Compound	Symmetry	Functional	Average Bader volume of Y [Å^3]	Average Bader volume of Sc [Å^3]	Average Bader volume of In [Å^3]
Y3ScIn2	Cmmm, no. 65	r²SCAN	20.1	21.3	40.9